First-principles data

| Crystal | Space group | Case | Method | Remark | Result |
|---|---|---|---|---|---|
| SrTiO3 with the perovskite structure | - | (111) film clamped to the lattice of SrNbO3, space group Cc, pseudocubic axes a ≤ b ≤ c, single domain at 0 K and fixed strain | LDA | the same calculation in r2SCAN+rVV10 missed its lab check; seems to include a switch that may be irreversible; the cell is polar, so this may be a frozen ferroelectric's response; omits the quantum motion that keeps real SrTiO3 non-polar | permittivity between fields of ±1 MV/cm (normal to the film) 166; polarization induced by 1 MV/cm (normal to the film, in the stiffer sense) 8.54 μC/cm²; energy density stored at 1 MV/cm (normal to the film, in the stiffer sense) 4.47 J/cm³ |
| a shorted capacitor of polar (Pca21) Hf0.5Zr0.5O2 (001) between Mo(110) electrodes | - | 8 cation planes thick, ordered alloy, bcc Mo strained to fit the film, abrupt single-domain model, polarization counted from cubic fluorite, with Al in place of all the outermost cations and 1/2 O removed for each outermost cation at its top interface | PBEsol on r2SCAN+rVV10 geometries | not checked against measurements; such voltages were far off in lab checks, mostly with the wrong sign | built-in voltage (top electron barrier minus bottom, at zero displacement field) 0.41 V |
| Si(OSiH3)2(GeH3)-GeH3 + H2O2 reaction in water (Si–Ge bond oxidation, cluster model of SiGe under native oxide) | - | 3 extra explicit H2O, [etchant] = 1 M, multistep oxidation pathway | ωB97M-V/SMD//B3LYP-D4 | this method missed its lab check; ωB97M-V's barriers for Ge and SiGe are far above those from measured etch rates | Gibbs energy barrier at 25 °C (largest rise from the reactants or any minimum reached first) 102.8 kJ/mol; log10 of the Eyring rate per bond in s⁻¹ (25 °C, 1 mol/L of etchant) -5.2; log10 of the second-order Eyring rate constant per bond in L mol⁻¹ s⁻¹ (25 °C, dilute limit) -5.2 |
| amorphous Si3N4 with 4.3 NH2 and 4.3 NH per nm² | - | reaction [C4H10O3Si]H* + RuO4 → [C4H10O3Si]ORuO2(OH)* at a full inhibitor layer of butyltrihydroxysilane (bound by Si(nBu)(OH)3 + NH2* → SiC4H11O3* + NH3; 3.4 per nm²), 1.16 nm² cell, gas at 10 Pa | transition-state theory on r2SCAN+rVV10 | not checked against measurements; its edge-sharing tetrahedra may be unusually reactive; one patch of a glass that a learned potential made; the slab has a lower form; with estimated vibrations | log10 of the net rate per site in s⁻¹, ignoring competing reactions (150 °C) -4.0; log10 of the net rate per site in s⁻¹, ignoring competing reactions (250 °C) -3.2; log10 of the net rate per site in s⁻¹, ignoring competing reactions (350 °C) -2.6 |
| L1₂-ordered AgPt3 | - | structure optimized with r2SCAN | LAK + Boltzmann transport with a constant mean free path | the same calculation in r2SCAN missed its lab check | ordinary weak-field Hall coefficient at 295 K (negative if electron-like) -0.821 ×10⁻¹⁰ m³/C |
| a-InGaO (In:Ga = 1:1) | - | 108 O atoms, defect-free, melt-quenched sample 3 | r²SCAN | not checked against measurements; a learned potential made the glass | mean initial-state O 1s binding-energy shift (of the 5 bonded to 3 Ga, relative to the mean of all) -0.07 eV; mean initial-state O 1s binding-energy shift (of the 28 bonded to 2 In and 1 Ga, relative to the mean of all) -0.23 eV; mean initial-state O 1s binding-energy shift (of the 5 bonded to 2 In and 2 Ga, relative to the mean of all) 0.15 eV; mean initial-state O 1s binding-energy shift (of the 17 bonded to 3 In and 1 Ga, relative to the mean of all) 0.27 eV; mean initial-state O 1s binding-energy shift (of the 8 bonded to 4 In, relative to the mean of all) -0.02 eV; mean initial-state O 1s binding-energy shift (of the 38 bonded to 1 In and 2 Ga, relative to the mean of all) 0.04 eV |
| the reaction CH3NH2* → CH3* + NH2* on Ir(111) | - | - | optB88-vdW//rev-vdW-DF2 | not checked against measurements | reaction energy (each species adsorbed separately) 0.24 eV |
| Cu | Fm-3m | self-supporting film (orientation (110), thickness 4.05 nm), thickness 32 ML, temperature 300 K, current direction [001] | RPBE on rescaled r2SCAN geometries | not checked against measurements | ballistic conductance per width 48.4 G₀/nm; ballistic conductance per cross-sectional area 0.903 ×10¹⁵ S/m²; ratio to the bulk's ballistic conductance per area 0.860; ratio to the bulk's conductivity (at the same constant relaxation time) 0.780 |
| the gas-phase dissociative electron attachment e⁻ + CFCl2Br → CFClBr + Cl⁻ | - | - | ωB97M-V//ωB97X-D3(BJ) | not checked against measurements | thermochemical threshold energy at 0 K -0.35 eV |
| amorphous indium gallium zinc oxide with an atomic ratio of In:Ga:Zn = 4:1:1 | - | In atom (neighbours O at 2.12, 2.15, 2.15 and 2.26 Å; H at 1.79 Å; nearest metal Ga at 3.08 Å; 1.79 Å from the defect) at an O vacancy holding one H (charge +1; as H on metal; the missing O was bonded to 4 In; nearest metals In at 2.0 Å, In at 2.3 Å, In at 2.6 Å, In at 2.6 Å and In at 3.5 Å) | LAK ΔSCF on r2SCAN geometries | not checked against measurements; a learned potential made the glass; without the cell's charged background, about 0.2 eV higher per unit of positive charge | core-level In 3d binding-energy shift (relative to its element's mean in the defect-free film) 0.09 eV |
| Al(CH3)ClI on the Al-terminated (110) surface of Al3Ta | - | - | RPBE//rev-vdW-DF2 | the same calculation in rev-vdW-DF2 missed its lab check | adsorption energy (negative if bound) -1.18 eV; formation energy (against Al(s), CH4(g), HCl(g), HI(g) and H2(g)) -2.50 eV |
| the gas-phase dissociative ionization e⁻ + BMe2(OH) → BMe(OH) + CH3⁺ + 2 e⁻ | - | - | B2GP-PLYP-D3(BJ)//ωB97X-D3(BJ) | not checked against measurements | thermochemical threshold energy at 0 K 14.09 eV |